{"compound": "Y3ZrN4", "space_group": "Cmmm", "method": "DFT (r2SCAN)", "shear modulus [GPa]": 144, "Young's modulus [GPa]": 345, "Poisson ratio": 0.20, "density [g/cm³]": 6.21, "hydrostatic bulk modulus [GPa]": 193, "universal anisotropy index": 0.01}
{"compound": "Bi4 La3 Sr1", "space_group": "P2/c", "method": "r²SCAN+rVV10", "mean Bader basin volume (Sr) [Å³]": 21.2, "mean Bader basin volume (La) [Å³]": 25.4, "mean Bader basin volume (Bi) [Å³]": 49.6}